1. HfNb (space group P2<sub>1</sub>/m): PBEsol average of the 14 shortest interatomic distances from the Hf site 3.144 Å